Calculated properties

moissanite-6H (silicon carbide) by GGA-PBEsol -> mean electron effective mass 0.49 m_e; vs observed: electron mass 0.69 m_e (6H)
ordered Sc0.5In0.5N (C2/m, No. 12), (001)-plane biaxial strain: -1.6% by GGA-PBEsol -> mean electron effective mass 0.37 m_e
phosphorus trichloride (PCl3) (R-3, No. 148), at 1 gigapascals by LDA (remark: doubtful: it relaxed to a cell whose proportions differ from the given one's by over 8%) -> mean electron effective mass 1.45 m_e
TiSn3S8 (R-3m, No. 166) by GLLB-SC -> mean electron effective mass 0.57 m_e
ordered Sn0.5Si0.5O2 (Cmmm, No. 65) by LDA -> mean electron effective mass 0.30 m_e
SnGeO2 (P4/nmm) by rev-vdW-DF2 -> mean electron effective mass 0.29 m_e
Al3PAs2 (P3m1, No. 156) by revTPSS -> mean electron effective mass 0.32 m_e
alpha-sodium aluminate, -1% uniaxial deformation along [1-100] by PBE+D3 -> mean electron effective mass 0.40 m_e